Calculated properties

Hf₂Ni₃Pt₃ [P6₃/mmc, hexagonal], neutral nickel monovacancy (V_Ni), 48-site supercell, all Δμ = 0 relative to the elemental phases by SevenNet-0 (machine-learned potential) → E_form 1.07 eV
SrCaHgP2 [Cmc21], neutral Ca-on-Sr antisite, 30-atom cell, from the pure elements by DFT (PBEsol) → E_form 0.21 eV
CFe₂RuSc [P4/mmm, tetragonal], neutral ruthenium monovacancy (V_Ru), 30-site supercell, all Δμ = 0 relative to the elemental phases by DFT (PBEsol) → E_form 0.73 eV
As₅Ga₅In₂Sb₂ [Cm, monoclinic], neutral gallium monovacancy (V_Ga) (site 5 of 5), 42-site supercell, all Δμ = 0 relative to the elemental phases by DFT (PBEsol) (remark: doubtful) → E_form 1.57 eV
NbCoTe2 [P3m1], neutral Nb-on-Te antisite (4-fold site), 36-atom cell, from the pure elements by rVV10 (remark: doubtful) → E_form 4.18 eV
orthorhombic distrontium silicide, neutral hydrogen at an interstitial site (Hᵢ), Sr-rich limit, 24-atom supercell by rev-vdW-DF2 → E_form 0.15 eV
BeCrLa₃S₇ [P6₃, hexagonal], neutral oxygen at an interstitial site (Oᵢ), 24-site supercell, all Δμ = 0 relative to the elemental phases by r2SCAN+rVV10 (remark: not the ground state) → E_form -1.09 eV
Zn8S3Se2Te3 [Pm], neutral Te vacancy (site 3 of 3), 32-atom cell, from the pure elements by optB88-vdW (remark: doubtful: it includes the strain energy of another functional's geometry) → E_form 2.14 eV
LaSeSn [I4/mmm, tetragonal], neutral selenium self-interstitial (Seᵢ), 30-site supercell, all Δμ = 0 relative to the elemental phases by rev-vdW-DF2 (remark: doubtful: it includes the strain energy of another functional's geometry) → E_form -0.16 eV
AgCu₄Ti [F4̄3m, cubic], neutral antisite silver on the copper sublattice (Ag_Cu), 24-site supercell, all Δμ = 0 relative to the elemental phases by MACE-MPA-0 (machine-learned potential) → E_form 0.70 eV
Bi₂In₉Sn [P4/mmm, tetragonal], neutral indium monovacancy (V_In) (site 2 of 4), 24-site supercell, all Δμ = 0 relative to the elemental phases by HSE06 hybrid DFT (remark: doubtful: it includes the strain energy of another functional's geometry) → E_form 0.26 eV
Cu₁₃Pd₂ [P1̄, triclinic], neutral copper monovacancy (V_Cu) (site 4 of 7), Cu-rich limit, 30-atom supercell by BEEF-vdW (remark: doubtful: it includes the strain energy of another functional's geometry) → E_form 0.79 eV